[r2SCAN+U] NaFeO2 (P41212): dNN(Fe–O) = 1.87 Å, dNN(Na–O) = 2.28 Å